ZrSc$_2$MgO$_6$ (R3) by PBEsol (remark: doubtful) → direction-averaged hole mass m$_h$ (harmonic mean) 2.739 mₑ
SnCaO$_3$ (R-3), -1.5% biaxial strain in the (0001) plane by TASK (remark: doubtful) → direction-averaged hole mass m$_h$ (harmonic mean) 2.467 mₑ
Hg$_2$ZnS$_2$Se (C2) by rev-vdW-DF2 → direction-averaged hole mass m$_h$ (harmonic mean) 0.719 mₑ
Sn$_2$HfGeO$_8$ (Cmmm) by MS2 → direction-averaged hole mass m$_h$ (harmonic mean) 1.657 mₑ
ordered Hf$_{0.25}$Zr$_{0.75}$Se$_3$ (Cm), -3% uniaxial strain along [010] by r²SCAN → direction-averaged hole mass m$_h$ (harmonic mean) 0.451 mₑ
thiourea (CH4N2S) (Pnma), at 4 GPa by vdW-DF (remark: doubtful) → direction-averaged hole mass m$_h$ (harmonic mean) 1.078 mₑ
scheelite-type WBaO$_4$ (I4$_1$/a), +4.5% shear strain between [001] and [110] by optB88-vdW (remark: doubtful) → direction-averaged hole mass m$_h$ (harmonic mean) 3.220 mₑ
Ag3NbSe3Te (R3m) by r²SCAN → direction-averaged hole mass m$_h$ (harmonic mean) 0.592 mₑ, median optical transition energy 4.349 eV
ZrPbP$_2$O$_8$ (C2/m), on the lattice of BaZrP2O8 by r²SCAN (remark: doubtful) → direction-averaged hole mass m$_h$ (harmonic mean) 3.293 mₑ
C$_6$H$_6$N$_4$O$_2$ (P-1), +1% biaxial strain in the (100) plane by r2SCAN+D3(BJ) (remark: doubtful) → direction-averaged hole mass m$_h$ (harmonic mean) 5.242 mₑ
HgBe$_4$Te$_5$ (I-4m2) by WC → direction-averaged hole mass m$_h$ (harmonic mean) 0.298 mₑ
SnClI (Pnma) by HSE06 (remark: doubtful) → direction-averaged hole mass m$_h$ (harmonic mean) 0.610 mₑ
CdAuKS$_2$ (P2/c), +1% uniaxial strain along [100] by GLLB-SC → direction-averaged hole mass m$_h$ (harmonic mean) 1.121 mₑ
SrScAgTe3 (Cmcm) by PBEsol (remark: doubtful: the gap is so narrow that the bands may be inverted) → direction-averaged hole mass m$_h$ (harmonic mean) 0.234 mₑ
ordered Sn$_{0.4}$Ge$_{0.6}$S$_{0.2}$Se$_{0.8}$ (R3m) by mBEEF → direction-averaged hole mass m$_h$ (harmonic mean) 0.183 mₑ
CH$_3$F (P2$_1$/c) by r2SCAN+D3(BJ) (remark: doubtful) → direction-averaged hole mass m$_h$ (harmonic mean) 2.894 mₑ
PdCs$_2$O$_2$ (Immm) by PBEsol → direction-averaged hole mass m$_h$ (harmonic mean) 1.317 mₑ
SnAsS3 (C2/m) by vdW-DF-cx (remark: doubtful) → direction-averaged hole mass m$_h$ (harmonic mean) 0.617 mₑ
RhSeBr (P3m1) by BEEF-vdW → direction-averaged hole mass m$_h$ (harmonic mean) 1.630 mₑ, Hill shear modulus 11.49 GPa, E$_{VRH}$ 29.58 GPa, elastic constant C$_{11}$ 88.11 GPa, elastic constant C$_{12}$ 24.65 GPa
Zn$_3$Mg$_2$Se$_2$O$_3$ (P1) by PBEsol → direction-averaged hole mass m$_h$ (harmonic mean) 1.772 mₑ
SrSiF$_6$ (R-3) by LDA (remark: doubtful) → direction-averaged hole mass m$_h$ (harmonic mean) 7.285 mₑ
C8H6BrN3O2 (P-1), +2.4% biaxial strain in the (001) plane, other dimensions held by r2SCAN+D3(BJ) → direction-averaged hole mass m$_h$ (harmonic mean) 2.737 mₑ, elastic strain energy 1.172 meV atom⁻¹, average in-plane stress (tensile positive) 0.667 GPa
AlYCl$_6$ (C2) by v2-sregTM (remark: doubtful) → direction-averaged hole mass m$_h$ (harmonic mean) 2.045 mₑ
antiferrodistortive TiSrO$_3$, at 3 GPa by PBEsol (remark: doubtful) → direction-averaged hole mass m$_h$ (harmonic mean) 1.501 mₑ